| Crystal | Case | Theory | Mo 3d5/2 core-level binding energy (CLBE, Fermi-level reference, aligned to one measured peak) [eV] | ΔEB(Mo 3d5/2) relative to the substrate line [eV] | Initial-state contribution to the substrate-referenced molybdenum 3d5/2 binding-energy shift [eV] | Screening component of the substrate-referenced molybdenum 3d5/2 binding-energy shift [eV] |
|---|---|---|---|---|---|---|
| Mo(110)-(2×1) with 0.5 ML of O in threefold hollow sites | surface Mo atom (bonded to 2 O and 10 Mo, and to O of the adsorbate; 1.1 Å below the adsorbate-free surface's top heavy atom) beside intact adsorbed CO2, surface concentration Γ = 0.89 nm⁻² | r2SCAN ΔSCF on r2SCAN+rVV10 geometries | 228.45 | 0.55 | 0.66 | -0.11 |